Computed values

Within HISS, interstitial H in amorphous In-Ga-Zn-O with an In:Ga:Zn atomic ratio of 2:3:1 (remark: a learned potential made the glass; not checked against measurements; in r2SCAN it would probably ionise first at some sites) is found to have a SD over sites of the lowest one-hop barrier, H moving among the metal atoms, q = -1 of 0.40 eV. CH$_2$C* + O* → CHC* + OH* on Rh(211) was studied in harmonic transition-state theory on RPBE//rev-vdW-DF2, where its log10 of the forward reaction rate per site in s⁻¹ at unit coverages and 200 °C equals 0.3, its log10 of the forward reaction rate per site in s⁻¹ at unit coverages and 300 °C equals 2.5, its log10 of the forward reaction rate per site in s⁻¹ at unit coverages and 400 °C equals 4.0 and its log10 k$_b$ (s⁻¹ per site, unit coverages) at 300 °C equals -2.5.